Computed values

Ti5NbBi2 [P-4m2]; DFT-r2SCAN; elastic constant (C11): 229 GPa; elastic constant (C12): 51.2 GPa; elastic constant (C13): 62.8 GPa; elastic constant (C33): 228 GPa; elastic constant (C44): 36.8 GPa; elastic constant (C66): 34.6 GPa
Ca4GeP4 [P4_2/nmc, no. 137]; DFT-r2SCAN; elastic constant (C11): 110 GPa; elastic constant (C12): 35.7 GPa; elastic constant (C13): 38.4 GPa; elastic constant (C33): 80.4 GPa; elastic constant (C44): 33.4 GPa; elastic constant (C66): 43.5 GPa
Pd5AgAl6 [P2/m, no. 10]; DFT-r2SCAN; elastic constant (C46): 0.3 GPa
Zn8Al [I4/mmm]; DFT-r2SCAN; elastic constant (C11): 102 GPa; elastic constant (C12): 102 GPa; elastic constant (C13): 58.5 GPa; elastic constant (C33): 143 GPa; elastic constant (C44): 1.6 GPa; elastic constant (C66): 46.3 GPa
pyrite CuTe2; DFT-r2SCAN; elastic constant (C11): 77.0 GPa; elastic constant (C12): 43.5 GPa; elastic constant (C44): 27.1 GPa
La6Zn23 [Fm-3m, no. 225]; DFT-r2SCAN; elastic constant (C11): 117 GPa; elastic constant (C12): 40.5 GPa; elastic constant (C44): 36.0 GPa
FeNiCu2 [P4mm]; DFT-r2SCAN; elastic constant (C11): 297 GPa; elastic constant (C12): 77.6 GPa; elastic constant (C13): 147 GPa; elastic constant (C33): 227 GPa; elastic constant (C44): 106 GPa; elastic constant (C66): 32.6 GPa
Ba4SrAg [P2_1/m, no. 11]; DFT-r2SCAN (remark: elastically unstable); elastic constant (C44): 5.1 GPa; elastic constant (C55): 7.6 GPa; elastic constant (C66): -1.0 GPa; elastic constant (C15): 1.2 GPa; elastic constant (C25): -0.2 GPa; elastic constant (C35): 0.6 GPa
FeGaF6 [R-3]; r2SCAN+U; elastic constant (C15): -2.9 GPa
Sc7Al3 [Immm, no. 71]; DFT-r2SCAN; elastic constant (C44): 23.2 GPa; elastic constant (C55): 50.2 GPa; elastic constant (C66): 54.8 GPa
CaSc2Se4 [Cmcm]; DFT-r2SCAN; elastic constant (C11): 130 GPa; elastic constant (C12): 39.0 GPa; elastic constant (C13): 35.4 GPa; elastic constant (C22): 106 GPa; elastic constant (C23): 46.6 GPa; elastic constant (C33): 108 GPa
antiperovskite Ce3AlN; DFT-r2SCAN; elastic constant (C11): 116 GPa; elastic constant (C12): 12.9 GPa; elastic constant (C44): 44.8 GPa
La3InSn3 [C2/m, no. 12]; DFT-r2SCAN; elastic constant (C44): 51.2 GPa; elastic constant (C55): 15.9 GPa; elastic constant (C66): 30.2 GPa; elastic constant (C15): -2.3 GPa; elastic constant (C25): 2.6 GPa; elastic constant (C35): -6.0 GPa
Sr2MnSbO6 [I4/m, no. 87]; r2SCAN+U; elastic constant (C11): 285 GPa; elastic constant (C12): 89.5 GPa; elastic constant (C13): 103 GPa; elastic constant (C33): 200 GPa; elastic constant (C44): 69.5 GPa; elastic constant (C66): 104 GPa
Ti3V2Mn3 [Immm, no. 71]; DFT-r2SCAN; elastic constant (C11): 223 GPa; elastic constant (C12): 27.3 GPa; elastic constant (C13): 40.1 GPa; elastic constant (C22): 218 GPa; elastic constant (C23): 65.4 GPa; elastic constant (C33): 207 GPa
MgGe4V2O12 [P1, no. 1]; r2SCAN+U; elastic constant (C44): 50.8 GPa; elastic constant (C55): 65.0 GPa; elastic constant (C66): 49.3 GPa; elastic constant (C14): 10.7 GPa; elastic constant (C15): 3.5 GPa; elastic constant (C16): 20.0 GPa